{"compound": "AlHg2AgO4", "space_group": "P-42_1c", "method": "r²SCAN+rVV10", "shear modulus of elasticity [GPa]": 21, "modulus of elasticity [GPa]": 57}
{"compound": "CaO", "space_group": "Pm-3m", "method": "r²SCAN0", "net magnetic moment μ [Bohr magnetons per atom]": 0.00}
{"compound": "InOs3Sc4", "space_group": "Cmmm", "system": "(150) face", "method": "r2SCAN", "remark": "perhaps lowered by a distortion", "surface formation energy [J/m2]": 1.98}
{"compound": "Al3ZrY5Si6", "space_group": "Cmmm", "method": "r2SCAN", "B0 [GPa]": 99}
{"compound": "Pt2V4C3", "space_group": "P-3m1", "system": "(0001) face", "method": "r2SCAN", "ΔE_ads of undissociated H2O at the r²SCAN level [eV]": -0.30}
{"compound": "NiPtAl2", "space_group": "Fm-3m", "system": "(211) surface, no spin", "method": "r²SCAN+rVV10", "surface formation energy [J/m2]": 1.98}
{"compound": "Mg4Sr3ON4", "space_group": "P2/m", "method": "HSE06", "theoretical energy gap [eV]": 2.84}
{"compound": "In2ZnGeP4", "space_group": "I-42m", "method": "r²SCAN+rVV10", "theoretical direct gap Eg^dir [eV]": 1.28}
{"compound": "Ba3Tl2O6", "space_group": "I4/mmm", "method": "r2SCAN", "net magnetic moment μ [Bohr magnetons per atom]": 0.00}
{"compound": "SnGaNi", "space_group": "R-3m", "system": "(0001) face, spin polarization neglected", "method": "PBEsol", "surface formation energy [J/m2]": 0.81}
{"compound": "Ca4ReN4", "space_group": "P-1", "method": "r2SCAN", "maximum local magnetic moment [Bohr magnetons]": 0.16, "magnetization [T]": 0.00, "energy change from FM to the most stable non-FM ordering [meV per magnetic atom]": -24}
{"compound": "CdOHCl", "space_group": "R-3m", "method": "HSE06+D3", "net magnetic moment μ [Bohr magnetons per atom]": 0.00}
{"compound": "ZrHfO4", "space_group": "P-4m2", "system": "(103) face", "method": "r2SCAN", "surface formation energy [J/m2]": 1.44}
{"compound": "InRhTi6", "space_group": "Pm-3", "method": "r2SCAN", "atomic volume [Å³ per atom]": 16.9}
{"compound": "MgGa2SiAs4", "space_group": "I-42m", "system": "(102) surface", "method": "r²SCAN+rVV10", "surface formation energy [J/m2]": 0.84}
{"compound": "Al2Ga2Zn5Ni8Zr", "space_group": "Amm2", "method": "r2SCAN", "mass per unit volume [g/cm3]": 7.93, "energy above the convex hull of competing phases [meV per atom]": 45, "atomization energy per atom [eV per atom]": 3.90, "DOS(EF) [per eV per atom]": 0.50}